DFT results

crystal; case; theory; remark; initial-state In 1s core-level shift (CLS) from the mean In binding energy in the defect-free film [eV]; In 1s binding energy shift in the initial-state approximation, relative to the same atom without the defect [eV]
amorphous InGaZnO4 (cooled at 3 K/ps); "In atom (bonded to 6 O; 3.16 Å from the defect) at interstitial H (charge +1; as a hydroxyl; nearest metals Zn at 2.3 Å, Ga at 2.4 Å, Zn at 2.4 Å, In at 2.6 Å and Zn at 2.7 Å)"; DFT (r2SCAN); "not checked against measurements; a learned potential made the glass; without the cell's charged background, about 0.2 eV higher per unit of positive charge; with the core hole its sign may differ"; -0.28; 0.18